According to PBEsol, LaZrCu2Ga2 in P-6m2 (remark: without LO-TO splitting) has an ω_max(Γ) of 227 1/cm.
According to PET-OMAD-S (machine-learned potential), In2Ga4P3Sb3 in P3m1, no. 156 (remark: without LO-TO splitting) has an ω_max(Γ) of 344 1/cm.
At the PBEsol level, CaZn3SeTe3 in R3m, no. 160 (remark: without LO-TO splitting) shows an ω_max(Γ) of 231 1/cm.
At the GAM level, Ru4NiAu in P4/mmm, no. 123 (remark: without LO-TO splitting) shows an ω_max(Γ) of 252 1/cm.
According to PBEsol, Ti2MoAlN2 in Imm2 (at 4 GPa) (remark: without LO-TO splitting) has an ω_max(Γ) of 690 1/cm.
At the r²SCAN level, InScO2 in R-3m, no. 166 (remark: without LO-TO splitting) shows an ω_max(Γ) of 607 1/cm.
At the PET-MAD-S 1.6 (machine-learned potential) level, cubic CaZrO3 in Pm-3m (remark: without LO-TO splitting) shows an ω_max(Γ) of 608 1/cm.
According to SevenNet-l3i5 (machine-learned potential), Pb4SnS3Se2 in Imm2 (-2% biaxial strain in the (100) plane) (remark: without LO-TO splitting) has an ω_max(Γ) of 206 1/cm.